4H-CSi, pair made of antisite Si on the C sublattice and a C vacancy, 4H polytype, charge +1, spin 1/2, on the quasi-cubic site of C and the quasi-cubic site of C, about C1 symmetry, nucleus: Si with 4 Si at 2.16 to 2.21 Å, part of the defect, 3.5 Å from the atom with the most spin by HSE (remark: the isotropic part lacks core polarization) -> ²⁹Si HFC Axx (principal value of smallest magnitude) 0.69 MHz, median-magnitude eigenvalue of A(²⁹Si) 1.01 MHz, largest-magnitude principal component of A(²⁹Si) -12.1 MHz
alpha-quartz O2Si in P3_221, pair made of Si-site C and Si-site C, charge +1, spin 1/2, about C1 symmetry, nucleus: Si with 4 O at 1.61 Å, 4.11 Å from the atom with the most spin by HSE (remark: the isotropic part lacks core polarization) -> ²⁹Si HFC Axx (principal value of smallest magnitude) -1.41 MHz, median-magnitude eigenvalue of A(²⁹Si) -1.47 MHz, largest-magnitude principal component of A(²⁹Si) -2.82 MHz
Si2N2O in Cmc21, Fe on Si's site, charge +1, spin 3/2, about C1 symmetry, nucleus: Si with 1 O at 1.61 Å and 3 N at 1.71 to 1.76 Å, 2.99 Å from the atom with the most spin by HSE (remark: the ground state is unsure; the isotropic part lacks core polarization) -> ²⁹Si HFC Axx (principal value of smallest magnitude) -4.81 MHz, median-magnitude eigenvalue of A(²⁹Si) -5.31 MHz, largest-magnitude principal component of A(²⁹Si) -7.48 MHz
Si, pair made of substitutional Al and substitutional Ga, charge -1, spin 1/2, about C3v symmetry, nucleus: Si with 3 Si at 2.34 to 2.36 Å and 1 Ga at 2.37 Å, 2.37 Å from the atom with the most spin, mean of 3 alike by HSE (remark: the isotropic part lacks core polarization) -> ²⁹Si HFC Axx (principal value of smallest magnitude) -0.88 MHz, median-magnitude eigenvalue of A(²⁹Si) -1.77 MHz, largest-magnitude principal component of A(²⁹Si) -10.1 MHz
beta-N4Si3, N-site As, charge -3, spin 1/2, on the N site with 3 Si at a mean 1.74 Å, about C1 symmetry, nucleus: Si with 4 N at 1.71 to 1.75 Å, 3.44 Å from the atom with the most spin by HSE (remark: this charge is never the stable one; the isotropic part lacks core polarization) -> ²⁹Si HFC Axx (principal value of smallest magnitude) -11.1 MHz, median-magnitude eigenvalue of A(²⁹Si) -11.3 MHz, largest-magnitude principal component of A(²⁹Si) -14.7 MHz